Simulation summary

Task: estimate the r²SCAN result for Mg₃Ni₄ScTi₈O₂₄ (R3).
Answer: net magnetic moment μ 0.17 Bohr magnetons per atom

Q: What does r²SCAN+rVV10 give for Cd₃Te₂Cl₂ (C2/c)?
A: The atomic volume is 30.1 Å³/atom.

Task: estimate the r²SCAN result for a (11-2)-oriented LiCaB₉ surface (C2/m).
Answer: surface energy 1.91 J/m²

Task: estimate the HSE06 result for Ga₇RhO₁₁F₂ (C2/m).
Answer: calculated energy band gap 3.18 eV

Q: What does r²SCAN give for a (102)-oriented famatinite Cu₃SbS₄ surface (remark: on (102), next to Cu and S)?
A: The ΔE‡_diss from H₂(g) (r²SCAN) is 0.93 eV and the r2SCAN TS energy for H₂ dissociation relative to the gas-phase molecule and clean surface is 0.93 eV.

Task: estimate the r²SCAN+D4 result for Hf₂TiVTe₂ (P4mm).
Answer: bulk modulus K 50 GPa

Q: What does r²SCAN give for BeSiAs2 (P-4m2)?
A: The ρ_calc is 4.11 g cm⁻³, the formation energy with respect to competing phases is 7 meV per atom and the E_coh per atom is 3.84 eV atom⁻¹.

Q: What does r²SCAN+rVV10 give for a (100)-oriented Mg₅InAl₉Te₂₀ surface (I-4)?
A: The surface energy is 0.58 J/m².

Task: estimate the r²SCAN result for CsScO2 (P63/mmc).
Answer: G-modulus 54 GPa and Young's modulus E 139 GPa

Q: What does HSE06 give for Sn₇Ge₃O₂₀ (Cmmm)?
A: The atomic volume is 11.2 Å³/atom.

Task: estimate the r²SCAN result for Ti₄Al₂Bi (P4/nmm).
Answer: bulk modulus K 103 GPa

Q: What does r²SCAN+rVV10 give for a (105)-oriented La₂ON surface (I4₁/amd)?
A: The surface energy is 1.21 J/m².